Computed values

Calculations on an In atom (bonded to 6 O; 2.75 Å from the defect) at interstitial H (charge +1; as a hydroxyl; nearest metals Ga at 2.4 Å, Ga at 2.6 Å, In at 2.7 Å, Ga at 2.9 Å and Ga at 3.6 Å) in amorphous indium-gallium oxide (1:5 In:Ga) with HSE06 on r2SCAN geometries (remark: such values missed their lab check, which had only other elements; a learned potential made the glass; the sign means little, as η is near 1) yield a C_Q(¹¹⁵In) of -221 MHz.
With DFT-HSE06, we obtain for the O-P pair (O$_{\mathrm{i}}$–P$_{\mathrm{Si}}$) in α-quartz silica in P3$_2$21 (charge 0, spin 1/2, about C2 symmetry, nucleus: Si with 4 O at 1.60 to 1.64 Å, 4.04 Å from the atom with the most spin, mean of 2 alike) (remark: the isotropic part lacks core polarization) a ²⁹Si isotropic hf coupling (A$_{xx}$ + A$_{yy}$ + A$_{zz}$)/3 of 0.28 MHz and an anisotropic part b of the silicon-29 hyperfine interaction (where A∥ = a + 2b) of -0.23 MHz.
With LAK on r2SCAN geometries, we obtain for an O atom (bonded to 2 Ga and 1 Zn; 2.84 Å from the defect) at interstitial H (charge +1; as a hydroxyl; nearest metals Zn at 2.4 Å, In at 2.5 Å, Zn at 2.6 Å, In at 2.7 Å and Ga at 3.0 Å) in amorphous InGaZnO_x (In/Ga/Zn molar ratio 4/2/3) (remark: such values missed their lab check; a learned potential made the glass) a C_Q(¹⁷O) of 4.91 MHz.
With rev-vdW-DF2 on r2SCAN+rVV10 geometries, we obtain for single Ni atom on free-standing ML 1H-MoTe$_2$ with one empty Te column (remark: not checked against measurements) a trans-sheet penetration energy barrier measured from the as-landed position of 0.78 eV.
Calculations on gaseous SiMe3(tBu) (name: (tert-butyl)trimethylsilane) with binary-encounter-Bethe (BEB) theory on Hartree-Fock orbitals with an ωB97M-V threshold (remark: not checked against measurements) yield an electron-impact ionisation rate coefficient for Maxwellian electrons at kT = 2 eV of 3.9e-16 m³/s, an electron-impact ionisation rate coefficient for Maxwellian electrons at kT = 3 eV of 3.6e-15 m³/s, an electron-impact ionisation rate coefficient for Maxwellian electrons at kT = 5 eV of 2.6e-14 m³/s and an electron-impact ionisation rate coefficient for Maxwellian electrons at kT = 10 eV of 1.5e-13 m³/s.
Calculations on gaseous SF4 (name: sulfur tetrafluoride) with binary-encounter-Bethe (BEB) theory on Hartree-Fock orbitals with an ωB97M-V threshold yield a total electron ionization (EI) cross-section maximum of 6.20 Å².
With r2SCAN+rVV10, we obtain for V_S near the a-SiO$_2$/1L-MoS$_2$ interface (1.5 Å into the monolayer MoS2 from interface 1, total charge +2, reaction: H in the S vacancy + H on a nearby anion → the vacancy + H2) (remark: one path at one site in one model; the H2 is bound to the site; not checked against measurements) an E$_a$ (forward) of 0.27 eV, a reverse activation energy of 0.08 eV and a ΔE = E$_{final}$ − E$_{initial}$ of 0.19 eV.
Calculations on an O atom (neighbours Ga at 1.89 Å (which has 4 O), In at 2.14 Å (6 O), Ga at 2.18 Å (5 O), In at 2.37 Å (6 O); 2.63 Å from the defect) at interstitial H (charge -1; as H on metal; nearest metals Ga at 1.8 Å, In at 2.0 Å, In at 2.7 Å, In at 3.1 Å and In at 3.4 Å) in amorphous In-Ga oxide (In:Ga = 1:1) with DFT-r2SCAN (remark: such values missed their lab check; a learned potential made the glass; usually not the lowest form at this charge; includes a lasting rearrangement of the glass) yield a C_Q(¹⁷O) of 1.76 MHz and an asymmetry parameter of the nuclear quadrupole interaction of 0.67.
Calculations on an O atom (bonded to 2 In and 1 Ga; 1.62 Å from the defect) at an O vacancy holding two H (charge +2; as one H on metal and a hydroxyl; the missing O was bonded to 1 In, 2 Ga and 1 Zn; nearest metals Ga at 1.7 Å, Ga at 2.2 Å, In at 2.4 Å, Zn at 2.5 Å and Zn at 3.6 Å) in amorphous In-Ga-Zn oxide (In:Ga:Zn = 1:2:1) with HSE06 on r2SCAN geometries (remark: such values missed their lab check; a learned potential made the glass) yield a C_Q(¹⁷O) of 4.32 MHz.
With rev-vdW-DF2, we obtain for one Ta atom on free-standing pristine monolayer 1H-NbS2 (where it lands, in a periodic sheet of 48 atoms) a work function on the side with the atom of 5.41 eV.
Calculations on gaseous TaCl4(NMe2) (name: tetrachloro(dimethylamido)tantalum) with binary-encounter-Bethe (BEB) theory on Hartree-Fock orbitals with an ωB97M-V threshold (remark: not checked against measurements; Hartree-Fock's electronic state may differ from DFT's) yield a σ$_{ion}$ (total, electron impact, 70 eV) of 22.8 Å², a σ$_{ion}$ (total, electron impact, 100 eV) of 22.2 Å², a σ$_{ion}$ (total, electron impact, 200 eV) of 17.5 Å², a σ$_{ion}$ (total, electron impact, 500 eV) of 10.2 Å² and a σ$_{ion}$ (total, electron impact, 1000 eV) of 6.19 Å².
Calculations on bulk GaAs (F-43m) in which Be substitutes for 6.25% of the Ga (N_Be = 1.4×10²¹ cm⁻³) (periodically repeated neutral dopants, lattice constants fixed at the undoped r2SCAN values) with DFT-r2SCAN (remark: not checked against measurements) yield a Δ(E$_V$ − E$_F$) due to SOC for the undoped host with rigid bands at the same hole concentration p of 0.102 eV.
With HSE06 + transition-state theory with r2SCAN prefactors, we obtain for interstitial hydrogen in amorphous indium gallium zinc oxide (In:Ga:Zn = 2:1:3) (sample #2, 162 atoms) (remark: a learned potential made the glass; the activation energy is too high, to judge by measurements) a log10 D (cm²/s) at 100 °C, q = +1 of -16.5, a log10 D (cm²/s) at 200 °C, q = +1 of -13.2, a log10 D (cm²/s) at 300 °C, q = +1 of -11.1 and a log10 D (cm²/s) at 400 °C, q = +1 of -9.7.
Calculations on isopropoxodimethylaluminium adsorbed on a full inhibitor layer of acetic acid (bound by AcOH + OH* → C2H3O2* + H2O; 5.4 per nm²) on a-Al$_2$O$_3$ with a surface OH coverage of 7.2 per nm² (simulation cell cross-section 1.11 nm²) with r2SCAN+rVV10 (remark: not checked against measurements; one patch of a glass that a learned potential made; the reference layer relaxed to a lower form; the slab has a lower form) yield a molecular ΔE$_{ads}$ (negative for binding) of -1.52 eV.
With harmonic transition-state theory on optB88-vdW//rev-vdW-DF2, we obtain for the reaction Mo((CH3)3CNH)(NH2)* + H* → Mo(NH2)* + (CH3)3CNH2* on Mo/N-terminated β-Mo2N(001) (remark: the same calculation in rev-vdW-DF2 missed its lab check on barriers; the program warned about an electronic state; only an estimate, as no saddle converged) a log10 of the forward rate constant in s⁻¹ at 200 °C, per site at unit coverages of -8.0, a log10 of the forward rate constant in s⁻¹ at 300 °C, per site at unit coverages of -4.2 and a log10 of the forward rate constant in s⁻¹ at 400 °C, per site at unit coverages of -1.6.
With DFT-HSE06, we obtain for YIr2Si2 in I4/mmm (r2SCAN structure) a mean Fermi velocity v$_F$ of 8.33 ×10⁵ m/s.
Calculations on dissociation of adsorbed Al(CH$_3$)Br$_2$ into Al(CH$_3$)Br* and Br* on Al-terminated Al$_3$Ta(110) with harmonic transition-state theory on optB88-vdW//rev-vdW-DF2 (remark: the same calculation in rev-vdW-DF2 missed its lab check on barriers) yield a log10 of the rate constant of the forward reaction in s⁻¹ at 200 °C of 8.2, a log10 of the rate constant of the forward reaction in s⁻¹ at 300 °C of 9.0, a log10 of the rate constant of the forward reaction in s⁻¹ at 400 °C of 9.5, a log₁₀(k_−1/s⁻¹), reverse step, per site with θ = 1 for each reacting adsorbate, T = 300 °C of 11.8 and a log10 of the fraction of gas-phase collisions with the surface that lead to reaction at 300 °C of 0.0.
Calculations on an In atom (bonded to 6 O; 3.12 Å from the defect) at interstitial H (charge -1; as a hydroxyl; nearest metals In at 2.8 Å, In at 2.8 Å, In at 2.9 Å, In at 3.0 Å and In at 3.1 Å) in amorphous InGaZnO_x (In/Ga/Zn molar ratio 2/1/1) with DFT-r2SCAN (remark: not checked against measurements; a learned potential made the glass; it may ionize in a larger cell; metals trap two of the electrons, and in HSE06 such forms are almost never as stable as charge +1; includes a lasting rearrangement of the glass; without the cell's charged background, about 0.2 eV higher per unit of positive charge; with the core hole its sign may differ) yield an In 1s BE shift (initial state only) vs. mean In BE of the defect-free film of -0.19 eV and an initial-state ΔBE(In 1s) vs. the same atom without the defect of 0.07 eV.
With DFT-r2SCAN, we obtain for 9R Li in R-3m (remark: not checked against measurements) a S$_F$,open/S$_F$,total of 75 % and a fraction of the total Fermi surface area in closed electron pockets of 26 %.
Calculations on the aqueous cleavage of the In-O bond of In(OH)2(H2O)-OZn(OH)(H2O)2 (a cluster model of an oxide of In, Ga, Zn or Sn, such as IGZO or ITO) by H3PO4 (3 additional explicit waters, etchant concentration 1 mol/L, via initial coordination of the entering group to the metal) with r2SCAN-D4/SMD//B3LYP-D4 (remark: this method missed its lab check; the metal has fewer neighbors than in many solids, so may react far more easily than its film; the metal may hold too few waters; ωB97M-V's barriers on metals are below measured ones; forms with a further bridge, which can be much lower, were left out) yield a maximum Gibbs energy rise from the reactants or any minimum to a later transition state at 25 °C of 27.0 kJ mol⁻¹ and a log₁₀(k$_{TST}$/s⁻¹) per bond (25 °C, [etchant] = 1 M) of 8.1.
With r2SCAN+rVV10, we obtain for antipolar o-HfO$_2$ (Pbca) with 6.25% Sc cation substitution compensated by 1.56% vacancies on the O sublattice (fully relaxed, single Hf$_{30}$Sc$_2$O$_{63}$ SQS) (remark: not checked against measurements) a shortest axis of the pseudocubic unit cell of 4.993 Å, an intermediate pseudocubic lattice parameter of 5.060 Å and a pseudocubic long-axis length of 5.213 Å.
With a collision-limit estimate on PBE0-D3(BJ), we obtain for the gas-phase reaction Ti(CF3)(NMe2)3 → Ti(NMe2)3 + CF3 (remark: not checked against measurements) an upper limit of log10 k∞ (k∞ in s⁻¹) at 200 °C of -11.8, an upper limit of log10 k∞ (k∞ in s⁻¹) at 300 °C of -6.4 and an upper limit of log10 k∞ (k∞ in s⁻¹) at 400 °C of -2.6.
Calculations on Al(hfac)Cl2 adsorbed on Al-terminated θ-CuAl2(001) (hfac: hexafluoroacetylacetonate) with rev-vdW-DF2 yield a maximum C–C bond distance in the adsorbate of 1.52 Å and a longest C-F bond length in the adsorbate of 1.36 Å.
Calculations on an isolated pair of neutral Ag and Tl atoms (lowest electronic state found, classical scattering by the repulsive part of the potential, by centre-of-mass energy) with scalar-relativistic MP2 (remark: not checked against measurements) yield a momentum-transfer cross section at 100 eV of 5.81 Å² and a momentum-transfer cross section at 300 eV of 3.81 Å².